DFT results

crystal, system, theory, remark, final-state (screening) part of the Al 2p3/2 shift (relative to the substrate's own line) [eV]
(0001) surface of AlN with three fluorine atoms for every four outermost aluminum atoms, "surface Al atom (bonded to 3 N, and to F of the adsorbate; 1.7 Å below the adsorbate-free surface's top heavy atom) beside reacted CF2 (split into C (on Al and N) and 2 × F (on Al)), surface coverage 1.00 nm⁻²", r2SCAN ΔSCF on r2SCAN+rVV10 geometries, "its lab check passed, but had no case like this; the slab has an unscreened polarization field; other products may be lower", 0.43